Formula, Space group, Case, Theory, Result
NbLiB4, Immm, (013) slab, DFT (PBEsol), specific surface energy 2.81 J/m²
2H-VS2, P63/mmc, -, HSE06 hybrid DFT, formation energy -1.03 eV atom⁻¹